Simulation summary

Within B3LYP-D4/C-PCM with no outer waters, aqueous [Pb(NO3)(H2O)4]⁺ (roughly square pyramidal, singlet, ligand bound by 1 O; ligand, in any protonation state: nitrate) is found to have a Pb–O(ligand) bond length of 2.593 angstrom, a shortest lead–water bond length of 2.582 angstrom and a Pb–H2O bond length (max) of 2.607 angstrom.